First-principles data

formula & space group & case & functional & result \\
\hline
ordered SrHf0.5Ti0.5O3 & Amm2, No. 38 & -1.2% uniaxial strain along [100] & DFT (r2SCAN) & CBM effective mass 2.04 m_0 \\
Mn2Pb2SnO8 & C2 & - & PBE+U & highest spin magnetic moment among all atomic sites 2.080 μB \\
Ta3NbO10 & Pmm2 & +0.5% biaxial strain in the (001) plane & DFT-PBE & lattice constant a 3.877 angstrom; lattice parameter b 7.458 angstrom; length of lattice vector c 6.215 angstrom; mass density 7.354 g cm⁻³; avg. NN distance rNN 1.945 angstrom; shortest Ta–X distance (X in the first shell) 1.928 angstrom \\
cubic perovskite KMgF3 & Pm-3m & +1% biaxial strain in the (110) plane, other dimensions held & GW (G0W0@PBE) & calculated E_gap 10.94 eV \\